CoPdPt₂ (space group P4/mmm) was studied in r2SCAN, where its shortest Co–Pt bond length equals 2.62 Å and its Pd–Pd nearest-neighbor distance equals 2.72 Å.